According to PBE, ZrWN2 (space group P4/mmm, no. 123) has a mean atomic volume of 11.1 Å^3/atom.

According to RPBE, Zn2TeSe (space group P-4m2, no. 115) (+1% biaxial strain in the (100) plane) has a mean atomic volume of 28.8 Å^3/atom.